According to r²SCAN+rVV10, NaCl-type erbium monobismuthide has a mean Bader basin volume V_Bader of Er of 17.9 Å3 and a mean Bader basin volume V_Bader of Bi of 42.2 Å3.